Computed values

[the Bethe-Salpeter equation (on r²SCAN's bands)] monoclinic Zn3Ta2O8 (space group C2/c), gap: HSE06: binding energy of the lowest singlet exciton by the Bethe-Salpeter equation = 0.784 eV, height of the first bright exciton above the lowest singlet = 0.000 meV, separation of the lowest singlet from the first that isn't dark = 0.000 meV, total oscillator strength of the first bright exciton = 0.27 per nm³, best-polarised oscillator strength of the first bright exciton = 0.8 per nm³, height of the lowest singlet exciton above the lowest triplet = 67.6 meV
[the Bethe-Salpeter equation (on r²SCAN's bands)] Sn2(BF4)F3 (space group Pnma), gap: HSE06: binding energy of the lowest singlet exciton by the Bethe-Salpeter equation = 1.067 eV, separation of the lowest singlet from the first that isn't dark = 0.000 meV, height of the lowest singlet exciton above the lowest triplet = 1416.3 meV